Simulation summary

cubic Mn3GaC (Pm-3m)
functional: r2SCAN+DMFT at 600 K with a fixed double counting, paramagnetic, with an assumed rate for phonons
DMFT resistivity at 600 K: 195 μΩ-cm
thermoelectric power calculated within DMFT at 600 K: 3.6 uV/K